| Crystal | Symmetry | System | Theory | Remark | Result |
|---|---|---|---|---|---|
| Li7BiO6 | R3, #146 | cell parameters taken from Li7NbO6 | PBEsol | - | mean nearest-neighbour (NN) spacing 1.873 angstrom; Bi-site bond length averaged over the 6 nearest neighbours 2.093 angstrom |
| Al4Te2SeS | P3m1 | +3% biaxial strain in the (0001) plane | CHGNet 0.3.0+D3(BJ) (machine-learned potential) | without LO-TO splitting | ω_max(Γ) 359 cm-1 |
| ZrTiO4 | Pmmm, #47 | - | PBE | - | volume per atom 11.9 Å³/atom |
| Sr2ZrRuO6 | P4/mbm, #127 | - | SevenNet-0 (machine-learned potential) | - | highest phonon frequency at q = 0 for the cell used in the calculation 760.7 cm-1; energy relative to the I4/m ordering 5.621 meV atom⁻¹ |
| Co6TiSiGe5 | P6mm, #183 | - | LDA (VWN) | - | DOS near E_F (about ±0.4 eV) 0.784 states/eV per atom; max. atomic spin moment m_s 0.000 Bohr magnetons |
| PbTa3C2Ge2 | Cmm2, #35 | - | PBE | - | heat of formation 0.48 eV atom⁻¹ |
| GeSiN2O | P2_1, #4 | - | GW (G₀W₀@PBE) | - | computed electronic band gap 5.70 eV |
| KLaC2O6 | Cm, #8 | under biaxial strain of +1.5% in the (001) plane | PET-MAD-S 1.6 (machine-learned potential) | - | volume per atom 13.6 Å³/atom |
| RbPb2PBr2 | P-6m2, #187 | under biaxial strain of +1% in the (0001) plane | RPBE | - | volume per atom 36.1 Å³/atom |
| Ca2SrP2O8 | R-3m, #166 | uniaxially strained by +1.2% along [0001] | r2SCAN+rVV10 | - | volume per atom 11.7 Å³/atom |
| MnGa2Se4 | I-42m, #121 | - | PET-OMat-S (machine-learned potential) | not the ground state | heat of formation -0.56 eV atom⁻¹ |
| Cd6S3Se2Te | P3m1, #156 | under biaxial strain of +0.75% in the (0001) plane | RPBE | doubtful: the gap is so narrow that the bands may be crossed or inverted | computed smallest valence-to-conduction band gap at the same k-point 0.080 eV |